Simulation summary

With PBEsol with a finer k-mesh on r2SCAN+rVV10 geometries, we obtain for a short-circuited Pt(111)/wurtzite Al₀.₆₇Sc₀.₃₃N(0001)/Pt(111) capacitor (8 cation planes thick, ordered alloy with zigzag chains of the rarer cation, fcc Pt strained to fit the film, abrupt single-domain model, with 1/3 N removed and 1/3 O added for each outermost cation at its top interface, polarized away from the top interface) (remark: not checked against measurements; includes any change in the interface's reconstruction) an energy change from the stoichiometric interface (relative to N2 and O2 at 0 K, uncorrected) of -3.46 eV per N replaced.
With PBEsol with a finer k-mesh on r2SCAN+rVV10 geometries, we obtain for a shorted capacitor of wurtzite Al0.67Sc0.33N (0001) between Al(111) electrodes (8 cation planes thick, ordered alloy with zigzag chains of the rarer cation, fcc Al strained to fit the film, abrupt single-domain model, with 1/3 N removed and 1/3 O added for each outermost cation at its top interface, polarized away from the top interface) (remark: not checked against measurements; an electrode reconstructed in the reference capacitor; includes any change in the interface's reconstruction) an energy change from the stoichiometric interface (relative to N2 and O2 at 0 K, uncorrected) of -2.85 eV per N replaced.